When the reaction CHCHCHCHCHC* → CHCCHCHCHC* + H* on Ru/Si-terminated CsCl-type RuSi(110) is calculated with RPBE//rev-vdW-DF2 (remark: not checked against measurements), the ΔE of reaction with adsorbates at infinite separation is 0.00 eV.
When the F$_{\mathrm{Si}}$ defect in dinickel silicide (Ni$_2$Si) (Pnma) is calculated with r²SCAN, the point-defect relaxation volume from a 192-site supercell calculation is 0.5 Å^3, the d$_{min}$(defect–Ni) is 2.15 Å, the off-center displacement of the F defect atom is 0.37 Å and the Bader net charge of the fluorine atom forming the defect is -0.75 e.
When the N knock-on in aluminum nitride (AlN) (P6$_3$mc) (wurtzite-type, 192-atom supercell at 0 K, recoil atom 4-fold coordinated by Al, launched along [0.11 0.08 -0.19 -1], 10° from head-on with a bonding partner, Al atom 1.9 Å along the launch line and 0.3 Å off it) is calculated with r2SCAN molecular dynamics, the maximum PKA displacement at a recoil energy of 35.7 eV is 1.25 Å, the maximum PKA displacement at a recoil energy of 42.8 eV is 1.70 Å, the maximum PKA displacement at a recoil energy of 46.9 eV is 2.00 Å and the maximum PKA displacement at a recoil energy of 51.4 eV is 3.06 Å.
We ran rev-vdW-DF2 on PF3 adsorbed on Ni/Si-terminated NiSi(111) precovered with 13.0 Si per nm² (1.54 nm² cell) (remark: the search may have missed a lower arrangement of the layer) and found that its net Bader charge of the adsorbate is -0.29 e, its work function shift upon adsorption is 0.29 eV and its maximum harmonic vibrational wavenumber of the adsorbate is 784 cm⁻¹.
We ran r²SCAN on an O atom (bonded to 1 In, 1 Ga and 1 Zn at 1.94 to 2.19 Å) in amorphous InGaZnO4 of low density (5.53 g/cm³) (defect-free, quenched sample 2) (remark: such values missed their lab check; a learned potential made the glass) and found that its ¹⁷O quadrupole coupling constant (C_Q) is -3.67 MHz and its quadrupole asymmetry parameter η is 0.80.
We ran r2SCAN + transition-state theory with r2SCAN vibrations on paired Ta and Si vacancies in ditantalum silicide (Ta$_2$Si) (I4/mcm) (remark: this method missed its lab check on diffusion in compounds) and found that its log10 of the defect diffusivity in the basal plane in cm²/s at 300 °C is -15.3.
When a full inhibitor layer of benzaldehyde (bound by benzaldehyde + H* → C7H7O*) on amorphous SiO$_2$ surface with an OH density of 4.1 nm⁻² (A = 1.45 nm², θ = 3.4 molecules nm⁻²) is calculated with rev-vdW-DF2//r2SCAN+rVV10 (remark: r2SCAN+rVV10 missed its lab check on layers' densities and losses; one patch of a glass that a learned potential made; the slab has a lower form; this layer may not form), the mean per-molecule reaction energy (ΔE) is -0.49 eV and the reaction energy for re-adsorption of the most weakly bound molecule is -0.44 eV.
We ran r2SCAN-D4//PBE0-D3(BJ) on the gas-phase reaction CF2O → CFO + F and found that its ΔH$_{rxn}$ at 298 K is 501.5 kJ mol⁻¹.
We ran r2SCAN ΔSCF on r2SCAN+rVV10 geometries on a surface Ru atom (bonded to 6 Al and 4 Ru, and to Cl of the adsorbate; level with the adsorbate-free surface's top heavy atom; one of 3 alike) beside reacted WCl6 (split into Cl4W (on Al and Ru) and 2 × Cl (on Al and Ru)) on clean RuAl(110) slab (areal coverage of 1.00 per square nanometer) (remark: its lab check passed, but had no case like this; other products may be lower) and found that its XPS chemical shift of Ru 3d5/2 from the substrate component is 0.02 eV, its Ru 3d5/2 core-level shift excluding final-state screening, relative to the same line of the substrate is 0.11 eV and its core-hole screening contribution to the Ru 3d5/2 BE shift relative to the substrate signal is -0.09 eV.
We ran r²SCAN on wurtzite GaN with La on 16.7% of the cation sites ((0001) film at +3% biaxial strain, one quasi-random Ga40La8N48 cell, single domain) (remark: the same calculation in r2SCAN+rVV10 missed its lab check) and found that its piezoelectric strain coefficient d$_{33}$,f of a clamped thin film, normal to the film plane is 4.69 pm/V.
We ran r²SCAN on an O atom (bonded to 1 In, 1 Ga and 2 Zn; to 1 In, 1 Ga and 1 Zn without the defect; 3.15 Å from the defect) at an O vacancy (charge 0; the missing O was bonded to 2 In, 1 Ga and 1 Zn; nearest metals Zn at 1.5 Å, In at 1.9 Å, Ga at 2.5 Å, In at 2.6 Å and Zn at 3.1 Å) in amorphous In-Ga-Zn-O (In:Ga:Zn = 2:1:2) (remark: such values missed their lab check; a learned potential made the glass) and found that its ¹⁷O quadrupole coupling constant (C_Q) is 3.34 MHz and its quadrupole asymmetry parameter η is 0.88.
We ran optB88-vdW//rev-vdW-DF2 on the reaction C$_2$H$_5$* + O* → C$_2$H$_4$* + OH* on the Ni(111) surface (remark: not checked against measurements) and found that its ΔE of reaction with adsorbates at infinite separation is -0.12 eV.
We ran r2SCAN+rVV10//rev-vdW-DF2 on Hf(MeCp)(NH) adsorbed on Hf/N-terminated HfN(100) (remark: the same calculation in rev-vdW-DF2 missed its lab check) and found that its E$_f$ (vs. Hf(s), CH$_4$(g), NH$_3$(g), H$_2$(g)) is 3.84 eV.
When the gas-phase dissociation GeMe3(CF3) → GeMe3 + CF3 is calculated with B2GP-PLYP-D3(BJ)//ωB97X-D3(BJ) (remark: not checked against measurements), the bond dissociation energy (BDE) at 0 K is 3.52 eV.
We ran rev-vdW-DF2 on NH$_2$ adsorbed on Ru(0001) (lateral cell area: 1.02 nm²) and found that its Φ(θ = 13.8 nm⁻²) is 3.04 eV, its average QTAIM (Bader) charge per adsorbate at 13.8 nm⁻² is -0.36 e, its Φ(θ = 15.7 nm⁻²) is 3.29 eV and its average QTAIM (Bader) charge per adsorbate at 15.7 nm⁻² is -0.34 e.
We ran harmonic transition-state theory on optB88-vdW//rev-vdW-DF2 on the reaction CCCHCHCCO* → CCHCHCC* + CO* on Mo(111) (remark: the same calculation in rev-vdW-DF2 missed its lab check on barriers; the saddle has no imaginary mode on a rigid slab) and found that its log10 of the forward rate coefficient in s⁻¹ at 200 °C is 6.3, its log10 of the forward rate coefficient in s⁻¹ at 300 °C is 7.6 and its log10 of the forward rate coefficient in s⁻¹ at 400 °C is 8.4.